First-principles data

HSE06 run on zinc-blende gallium(III) arsenide, As_Ga defect, lowest-energy configuration for each charge state finished: change in formation energy at a hydrostatic volume change of -1.5% (charge +2, Fermi level at the valence band top) = 44 meV, change in formation energy at a hydrostatic volume change of +1.5% (charge +2, Fermi level at the valence band top) = -43 meV, change in formation energy at -2% biaxial strain in the (001) plane (charge +2, Fermi level at the valence band top) = 226 meV, change in formation energy at +2% biaxial strain in the (001) plane (charge +2, Fermi level at the valence band top) = 206 meV, change in formation energy at -1% strain under uniaxial stress along [110] (charge +2, Fermi level at the valence band top) = 134 meV, change in formation energy at +1% strain under uniaxial stress along [110] (charge +2, Fermi level at the valence band top) = 51 meV
HSE06 run on c-boron nitride, N_i defect, lowest-energy configuration for each charge state (remark: not checked against measurements) finished: change in formation energy at a hydrostatic volume change of -1.5% (charge -1, Fermi level at the valence band top) = 436 meV, change in formation energy at a hydrostatic volume change of +1.5% (charge -1, Fermi level at the valence band top) = -426 meV, change in formation energy at -2% biaxial strain in the (001) plane in the most favourable orientation (charge -1, Fermi level at the valence band top) = 169 meV, change in formation energy at +2% biaxial strain in the (001) plane in the most favourable orientation (charge -1, Fermi level at the valence band top) = -1352 meV, change in formation energy at -1% strain under uniaxial stress along [110] in the most favourable orientation (charge -1, Fermi level at the valence band top) = 18 meV, change in formation energy at +1% strain under uniaxial stress along [110] in the most favourable orientation (charge -1, Fermi level at the valence band top) = -350 meV
RPBE run on fcc cobalt metal, Sc_Co defect (remark: this method missed its lab check) finished: change in formation energy at a hydrostatic volume change of -1.5% = 150 meV, change in formation energy at a hydrostatic volume change of +1.5% = -148 meV, change in formation energy at -2% biaxial strain in the (111) plane = 292 meV, change in formation energy at +2% biaxial strain in the (111) plane = -284 meV, change in formation energy at -1% strain under uniaxial stress along [100] = 26 meV, change in formation energy at +1% strain under uniaxial stress along [100] = -27 meV
HSE06 run on beta-Si3N4 (P63/m), Al on Si's site next to interstitial O, in its lowest form at each charge (remark: not checked against measurements) finished: change in formation energy at a hydrostatic volume change of -1.5% (charge -1, Fermi level at the valence band top) = 160 meV, change in formation energy at a hydrostatic volume change of +1.5% (charge -1, Fermi level at the valence band top) = -162 meV, change in formation energy at -2% biaxial strain in the (001) plane (charge -1, Fermi level at the valence band top) = 222 meV, change in formation energy at +2% biaxial strain in the (001) plane (charge -1, Fermi level at the valence band top) = -257 meV, change in formation energy at -1% strain under uniaxial stress along [100] in the most favourable orientation (charge -1, Fermi level at the valence band top) = 4 meV, change in formation energy at +1% strain under uniaxial stress along [100] in the most favourable orientation (charge -1, Fermi level at the valence band top) = -88 meV
PBEsol run on L12 Al3Sc (Pm-3m), Cr on Sc's site (remark: not checked against measurements) finished: change in formation energy at a hydrostatic volume change of -1.5% = -76 meV, change in formation energy at a hydrostatic volume change of +1.5% = 72 meV, change in formation energy at -2% biaxial strain in the (001) plane = -185 meV, change in formation energy at +2% biaxial strain in the (001) plane = 125 meV, change in formation energy at -1% strain under uniaxial stress along [100] = -35 meV, change in formation energy at +1% strain under uniaxial stress along [100] = 28 meV
PBEsol run on C54 TiSi2 (Fddd), Mg on Ti's site (remark: not checked against measurements) finished: change in formation energy at a hydrostatic volume change of -1.5% = 74 meV, change in formation energy at a hydrostatic volume change of +1.5% = -77 meV, change in formation energy at -2% biaxial strain in the (001) plane = 68 meV, change in formation energy at +2% biaxial strain in the (001) plane = -118 meV, change in formation energy at -1% strain under uniaxial stress along [100] = 1 meV, change in formation energy at +1% strain under uniaxial stress along [100] = -7 meV
HSE06 run on C (Fd-3m), As on C's site next to interstitial H, in its lowest form at each charge finished: change in formation energy at a hydrostatic volume change of -1.5% (charge 0) = 620 meV, change in formation energy at a hydrostatic volume change of +1.5% (charge 0) = -605 meV, change in formation energy at -2% biaxial strain in the (001) plane in the most favourable orientation (charge 0) = 1463 meV, change in formation energy at +2% biaxial strain in the (001) plane in the most favourable orientation (charge 0) = -1413 meV, change in formation energy at -1% strain under uniaxial stress along [110] in the most favourable orientation (charge 0) = 306 meV, change in formation energy at +1% strain under uniaxial stress along [110] in the most favourable orientation (charge 0) = -409 meV
HSE06 run on zirconium orthosilicate (I41/amd), P_Si defect, lowest-energy configuration for each charge state (remark: not checked against measurements) finished: change in formation energy at a hydrostatic volume change of -1.5% (charge +1, Fermi level at the valence band top) = -34 meV, change in formation energy at a hydrostatic volume change of +1.5% (charge +1, Fermi level at the valence band top) = 32 meV, change in formation energy at -2% biaxial strain in the (001) plane (charge +1, Fermi level at the valence band top) = -1 meV, change in formation energy at +2% biaxial strain in the (001) plane (charge +1, Fermi level at the valence band top) = -20 meV, change in formation energy at -1% strain under uniaxial stress along [100] in the most favourable orientation (charge +1, Fermi level at the valence band top) = 2 meV, change in formation energy at +1% strain under uniaxial stress along [100] in the most favourable orientation (charge +1, Fermi level at the valence band top) = -4 meV
HSE06 run on wurtzite GaN (P63mc), B on Ga's site, in its lowest form at each charge (remark: a charge isn't stable at this strain; not checked against measurements) finished: change in formation energy at a hydrostatic volume change of -1.5% (charge +1, Fermi level at the valence band top) = -126 meV, change in formation energy at -2% biaxial strain in the (001) plane (charge +1, Fermi level at the valence band top) = -430 meV, change in formation energy at +2% biaxial strain in the (001) plane (charge +1, Fermi level at the valence band top) = 549 meV, change in formation energy at -1% strain under uniaxial stress along [100] (charge +1, Fermi level at the valence band top) = -35 meV
HSE06 run on α-aluminium oxide, Mo_i defect, lowest-energy configuration for each charge state (remark: not checked against measurements) finished: change in formation energy at a hydrostatic volume change of -1.5% (charge 0) = 435 meV, change in formation energy at a hydrostatic volume change of +1.5% (charge 0) = -428 meV, change in formation energy at -2% biaxial strain in the (001) plane (charge 0) = 816 meV, change in formation energy at +2% biaxial strain in the (001) plane (charge 0) = -885 meV, change in formation energy at -1% strain under uniaxial stress along [100] in the most favourable orientation (charge 0) = 142 meV, change in formation energy at +1% strain under uniaxial stress along [100] in the most favourable orientation (charge 0) = -165 meV
HSE06 run on bixbyite In2O3 (Ia-3), Tc on In's site, in its lowest form at each charge (remark: the supercell may bias an open shell's anisotropy; not checked against measurements) finished: change in formation energy at a hydrostatic volume change of -1.5% (charge +1, Fermi level at the valence band top) = -81 meV, change in formation energy at a hydrostatic volume change of +1.5% (charge +1, Fermi level at the valence band top) = 78 meV, change in formation energy at -2% biaxial strain in the (001) plane in the most favourable orientation (charge +1, Fermi level at the valence band top) = -74 meV, change in formation energy at +2% biaxial strain in the (001) plane in the most favourable orientation (charge +1, Fermi level at the valence band top) = 138 meV, change in formation energy at -1% strain under uniaxial stress along [110] in the most favourable orientation (charge +1, Fermi level at the valence band top) = -19 meV, change in formation energy at +1% strain under uniaxial stress along [110] in the most favourable orientation (charge +1, Fermi level at the valence band top) = 14 meV
HSE06 run on indium gallium zinc oxide (P2/m), V_O–V_In, cation-ordered supercell, global-minimum configuration found per charge state (remark: not checked against measurements) finished: change in formation energy at a hydrostatic volume change of -1.5% (charge -1, Fermi level at the valence band top) = 38 meV, change in formation energy at a hydrostatic volume change of +1.5% (charge -1, Fermi level at the valence band top) = -60 meV, change in formation energy at -2% biaxial strain in the (001) plane (charge -1, Fermi level at the valence band top) = -150 meV, change in formation energy at +2% biaxial strain in the (001) plane (charge -1, Fermi level at the valence band top) = -50 meV, change in formation energy at -1% strain under uniaxial stress along [100] (charge -1, Fermi level at the valence band top) = -48 meV, change in formation energy at +1% strain under uniaxial stress along [100] (charge -1, Fermi level at the valence band top) = 36 meV
PBEsol run on fcc Ir (Fm-3m), Ti on Ir's site (remark: this method missed its lab check) finished: change in formation energy at a hydrostatic volume change of -1.5% = 6 meV, change in formation energy at a hydrostatic volume change of +1.5% = -11 meV, change in formation energy at -2% biaxial strain in the (111) plane = 0 meV, change in formation energy at +2% biaxial strain in the (111) plane = -34 meV, change in formation energy at -1% strain under uniaxial stress along [100] = 0 meV, change in formation energy at +1% strain under uniaxial stress along [100] = -5 meV
HSE06 run on cubic boron monoarsenide (F-43m), Co_B defect, lowest-energy configuration for each charge state (remark: not checked against measurements) finished: change in formation energy at a hydrostatic volume change of -1.5% (charge 0) = 163 meV, change in formation energy at a hydrostatic volume change of +1.5% (charge 0) = -160 meV, change in formation energy at -2% biaxial strain in the (001) plane in the most favourable orientation (charge 0) = 212 meV, change in formation energy at +2% biaxial strain in the (001) plane in the most favourable orientation (charge 0) = -500 meV, change in formation energy at +1% strain under uniaxial stress along [110] in the most favourable orientation (charge 0) = -123 meV
HSE06 run on zinc-blende SiGe (F-43m), Rh_Si defect, atomically ordered alloy, global-minimum geometry for each charge state q (remark: not checked against measurements) finished: change in formation energy at a hydrostatic volume change of -1.5% (charge +1, Fermi level at the valence band top) = -10 meV, change in formation energy at a hydrostatic volume change of +1.5% (charge +1, Fermi level at the valence band top) = 10 meV, change in formation energy at -2% biaxial strain in the (001) plane in the most favourable orientation (charge +1, Fermi level at the valence band top) = 63 meV, change in formation energy at +2% biaxial strain in the (001) plane in the most favourable orientation (charge +1, Fermi level at the valence band top) = 174 meV, change in formation energy at -1% strain under uniaxial stress along [110] in the most favourable orientation (charge +1, Fermi level at the valence band top) = 65 meV, change in formation energy at +1% strain under uniaxial stress along [110] in the most favourable orientation (charge +1, Fermi level at the valence band top) = 43 meV
HSE06 run on hexagonal lanthanum(III) oxide (P-3m1), Ni_La defect, lowest-energy configuration for each charge state (remark: the supercell may bias an open shell's anisotropy; not checked against measurements) finished: change in formation energy at a hydrostatic volume change of -1.5% (charge -2, Fermi level at the valence band top) = 39 meV, change in formation energy at a hydrostatic volume change of +1.5% (charge -2, Fermi level at the valence band top) = -60 meV, change in formation energy at -2% biaxial strain in the (001) plane (charge -2, Fermi level at the valence band top) = 74 meV, change in formation energy at +2% biaxial strain in the (001) plane (charge -2, Fermi level at the valence band top) = -418 meV, change in formation energy at -1% strain under uniaxial stress along [100] in the most favourable orientation (charge -2, Fermi level at the valence band top) = -70 meV, change in formation energy at +1% strain under uniaxial stress along [100] in the most favourable orientation (charge -2, Fermi level at the valence band top) = -72 meV
PBEsol run on theta-TaN (P-6m2), Cd on Ta's site (remark: not checked against measurements) finished: change in formation energy at a hydrostatic volume change of -1.5% = 116 meV, change in formation energy at a hydrostatic volume change of +1.5% = -121 meV, change in formation energy at -2% biaxial strain in the (001) plane = 366 meV, change in formation energy at +2% biaxial strain in the (001) plane = -421 meV, change in formation energy at -1% strain under uniaxial stress along [100] = 75 meV, change in formation energy at +1% strain under uniaxial stress along [100] = -65 meV
HSE06 run on hafnium zirconate (Pc), V_O–C_O, atomically ordered alloy, global-minimum geometry for each charge state q (remark: not checked against measurements) finished: change in formation energy at a hydrostatic volume change of -1.5% (charge -2, Fermi level at the valence band top) = 122 meV, change in formation energy at a hydrostatic volume change of +1.5% (charge -2, Fermi level at the valence band top) = -115 meV, change in formation energy at -2% biaxial strain in the (001) plane (charge -2, Fermi level at the valence band top) = 239 meV, change in formation energy at +2% biaxial strain in the (001) plane (charge -2, Fermi level at the valence band top) = -261 meV, change in formation energy at -1% strain under uniaxial stress along [100] (charge -2, Fermi level at the valence band top) = -14 meV, change in formation energy at +1% strain under uniaxial stress along [100] (charge -2, Fermi level at the valence band top) = 8 meV
HSE06 run on 3C-SiC (F-43m), interstitial Si, in its lowest form at each charge (remark: not checked against measurements) finished: change in formation energy at a hydrostatic volume change of -1.5% (charge +3, Fermi level at the valence band top) = 194 meV, change in formation energy at a hydrostatic volume change of +1.5% (charge +3, Fermi level at the valence band top) = -187 meV, change in formation energy at -2% biaxial strain in the (001) plane in the most favourable orientation (charge +3, Fermi level at the valence band top) = 537 meV, change in formation energy at +2% biaxial strain in the (001) plane in the most favourable orientation (charge +3, Fermi level at the valence band top) = 4 meV, change in formation energy at -1% strain under uniaxial stress along [110] in the most favourable orientation (charge +3, Fermi level at the valence band top) = 283 meV, change in formation energy at +1% strain under uniaxial stress along [110] in the most favourable orientation (charge +3, Fermi level at the valence band top) = 15 meV
HSE06 run on cubic Y2O3 (Ia-3), Cu on Y's site, in its lowest form at each charge (remark: the supercell may bias an open shell's anisotropy; not checked against measurements) finished: change in formation energy at a hydrostatic volume change of -1.5% (charge 0) = -179 meV, change in formation energy at a hydrostatic volume change of +1.5% (charge 0) = 166 meV, change in formation energy at -2% biaxial strain in the (001) plane in the most favourable orientation (charge 0) = -256 meV, change in formation energy at +2% biaxial strain in the (001) plane in the most favourable orientation (charge 0) = 212 meV, change in formation energy at -1% strain under uniaxial stress along [110] in the most favourable orientation (charge 0) = -65 meV, change in formation energy at +1% strain under uniaxial stress along [110] in the most favourable orientation (charge 0) = 29 meV
HSE06 run on wurtzite aluminium nitride (P63mc), Ni_Al defect, lowest-energy configuration for each charge state (remark: not checked against measurements) finished: change in formation energy at a hydrostatic volume change of -1.5% (charge -2, Fermi level at the valence band top) = 113 meV, change in formation energy at a hydrostatic volume change of +1.5% (charge -2, Fermi level at the valence band top) = -116 meV, change in formation energy at -2% biaxial strain in the (001) plane (charge -2, Fermi level at the valence band top) = 559 meV, change in formation energy at +2% biaxial strain in the (001) plane (charge -2, Fermi level at the valence band top) = -653 meV, change in formation energy at -1% strain under uniaxial stress along [100] in the most favourable orientation (charge -2, Fermi level at the valence band top) = 109 meV, change in formation energy at +1% strain under uniaxial stress along [100] in the most favourable orientation (charge -2, Fermi level at the valence band top) = -126 meV
HSE06 run on wurtzite zinc(II) oxide (P63mc), Co_Zn defect, lowest-energy configuration for each charge state (remark: not checked against measurements) finished: change in formation energy at a hydrostatic volume change of -1.5% (charge +1, Fermi level at the valence band top) = 12 meV, change in formation energy at a hydrostatic volume change of +1.5% (charge +1, Fermi level at the valence band top) = -12 meV, change in formation energy at -2% biaxial strain in the (001) plane (charge +1, Fermi level at the valence band top) = 47 meV, change in formation energy at +2% biaxial strain in the (001) plane (charge +1, Fermi level at the valence band top) = -55 meV, change in formation energy at -1% strain under uniaxial stress along [100] in the most favourable orientation (charge +1, Fermi level at the valence band top) = 18 meV, change in formation energy at +1% strain under uniaxial stress along [100] in the most favourable orientation (charge +1, Fermi level at the valence band top) = 6 meV
PBEsol run on B1 zirconium mononitride, Ru_Zr defect (remark: not checked against measurements) finished: change in formation energy at a hydrostatic volume change of -1.5% = -105 meV, change in formation energy at a hydrostatic volume change of +1.5% = 99 meV, change in formation energy at -2% biaxial strain in the (001) plane = -260 meV, change in formation energy at +2% biaxial strain in the (001) plane = 185 meV, change in formation energy at -1% strain under uniaxial stress along [100] = -51 meV, change in formation energy at +1% strain under uniaxial stress along [100] = 41 meV
HSE06 run on diamond cubic elemental silicon, V_Si–B_Si, lowest-energy configuration for each charge state finished: change in formation energy at a hydrostatic volume change of -1.5% (charge +1, Fermi level at the valence band top) = -170 meV, change in formation energy at a hydrostatic volume change of +1.5% (charge +1, Fermi level at the valence band top) = 138 meV, change in formation energy at +2% biaxial strain in the (001) plane in the most favourable orientation (charge +1, Fermi level at the valence band top) = 333 meV, change in formation energy at +1% strain under uniaxial stress along [110] in the most favourable orientation (charge +1, Fermi level at the valence band top) = 42 meV
HSE06 run on rock-salt magnesia, Pd_Mg defect, lowest-energy configuration for each charge state (remark: the supercell may bias an open shell's anisotropy; not checked against measurements) finished: change in formation energy at a hydrostatic volume change of -1.5% (charge +1, Fermi level at the valence band top) = 55 meV, change in formation energy at a hydrostatic volume change of +1.5% (charge +1, Fermi level at the valence band top) = -52 meV, change in formation energy at -2% biaxial strain in the (001) plane in the most favourable orientation (charge +1, Fermi level at the valence band top) = 37 meV, change in formation energy at +2% biaxial strain in the (001) plane in the most favourable orientation (charge +1, Fermi level at the valence band top) = -120 meV, change in formation energy at -1% strain under uniaxial stress along [110] in the most favourable orientation (charge +1, Fermi level at the valence band top) = 26 meV, change in formation energy at +1% strain under uniaxial stress along [110] in the most favourable orientation (charge +1, Fermi level at the valence band top) = 7 meV
HSE06 run on HfSiO4 (I41/amd), F on O's site next to a vacancy of O, in its lowest form at each charge (remark: not checked against measurements) finished: change in formation energy at a hydrostatic volume change of -1.5% (charge +3, Fermi level at the valence band top) = 112 meV, change in formation energy at a hydrostatic volume change of +1.5% (charge +3, Fermi level at the valence band top) = -122 meV, change in formation energy at -2% biaxial strain in the (001) plane (charge +3, Fermi level at the valence band top) = 164 meV, change in formation energy at +2% biaxial strain in the (001) plane (charge +3, Fermi level at the valence band top) = -203 meV, change in formation energy at -1% strain under uniaxial stress along [100] in the most favourable orientation (charge +3, Fermi level at the valence band top) = 2 meV, change in formation energy at +1% strain under uniaxial stress along [100] in the most favourable orientation (charge +3, Fermi level at the valence band top) = -96 meV
HSE06 run on rutile stannic oxide (P42/mnm), V_Sn–F_O, lowest-energy configuration for each charge state (remark: not checked against measurements) finished: change in formation energy at a hydrostatic volume change of -1.5% (charge -3, Fermi level at the valence band top) = 162 meV, change in formation energy at a hydrostatic volume change of +1.5% (charge -3, Fermi level at the valence band top) = -188 meV, change in formation energy at -2% biaxial strain in the (001) plane (charge -3, Fermi level at the valence band top) = 335 meV, change in formation energy at +2% biaxial strain in the (001) plane (charge -3, Fermi level at the valence band top) = -441 meV, change in formation energy at -1% strain under uniaxial stress along [100] in the most favourable orientation (charge -3, Fermi level at the valence band top) = 46 meV, change in formation energy at +1% strain under uniaxial stress along [100] in the most favourable orientation (charge -3, Fermi level at the valence band top) = -40 meV
HSE06 run on alpha-quartz silicon dioxide (P3221), Be_Si defect, lowest-energy configuration for each charge state (remark: the supercell may bias an open shell's anisotropy; not checked against measurements) finished: change in formation energy at a hydrostatic volume change of -1.5% (charge -1, Fermi level at the valence band top) = 15 meV, change in formation energy at a hydrostatic volume change of +1.5% (charge -1, Fermi level at the valence band top) = -22 meV, change in formation energy at -2% biaxial strain in the (001) plane (charge -1, Fermi level at the valence band top) = 82 meV, change in formation energy at +2% biaxial strain in the (001) plane (charge -1, Fermi level at the valence band top) = -127 meV, change in formation energy at -1% strain under uniaxial stress along [100] in the most favourable orientation (charge -1, Fermi level at the valence band top) = 2 meV, change in formation energy at +1% strain under uniaxial stress along [100] in the most favourable orientation (charge -1, Fermi level at the valence band top) = -54 meV
HSE06 run on monoclinic gallia, O_i–Al_Ga, lowest-energy configuration for each charge state (remark: not checked against measurements) finished: change in formation energy at a hydrostatic volume change of -1.5% (charge -2, Fermi level at the valence band top) = 102 meV, change in formation energy at a hydrostatic volume change of +1.5% (charge -2, Fermi level at the valence band top) = -103 meV, change in formation energy at -1% strain under uniaxial stress along [100] (charge -2, Fermi level at the valence band top) = -111 meV, change in formation energy at +1% strain under uniaxial stress along [100] (charge -2, Fermi level at the valence band top) = 111 meV
PBEsol run on molybdenum (Im-3m), Y_Mo defect (remark: this method missed its lab check) finished: change in formation energy at a hydrostatic volume change of -1.5% = 180 meV, change in formation energy at a hydrostatic volume change of +1.5% = -184 meV, change in formation energy at -2% biaxial strain in the (110) plane = 256 meV, change in formation energy at +2% biaxial strain in the (110) plane = -273 meV, change in formation energy at -1% strain under uniaxial stress along [100] = 58 meV, change in formation energy at +1% strain under uniaxial stress along [100] = -60 meV
HSE06 run on zinc-blende aluminium arsenide, H_i–Si_Al, lowest-energy configuration for each charge state (remark: not checked against measurements) finished: change in formation energy at a hydrostatic volume change of -1.5% (charge 0) = -19 meV, change in formation energy at a hydrostatic volume change of +1.5% (charge 0) = 16 meV, change in formation energy at -2% biaxial strain in the (001) plane in the most favourable orientation (charge 0) = -24 meV, change in formation energy at +2% biaxial strain in the (001) plane in the most favourable orientation (charge 0) = 24 meV, change in formation energy at -1% strain under uniaxial stress along [110] in the most favourable orientation (charge 0) = -7 meV, change in formation energy at +1% strain under uniaxial stress along [110] in the most favourable orientation (charge 0) = 4 meV
HSE06 run on sinoite (disilicon dinitride oxide), V_N–O_N, lowest-energy configuration for each charge state (remark: not checked against measurements) finished: change in formation energy at a hydrostatic volume change of -1.5% (charge 0) = -36 meV, change in formation energy at a hydrostatic volume change of +1.5% (charge 0) = 23 meV, change in formation energy at -2% biaxial strain in the (001) plane (charge 0) = 201 meV, change in formation energy at +2% biaxial strain in the (001) plane (charge 0) = -330 meV, change in formation energy at -1% strain under uniaxial stress along [100] (charge 0) = 11 meV, change in formation energy at +1% strain under uniaxial stress along [100] (charge 0) = -22 meV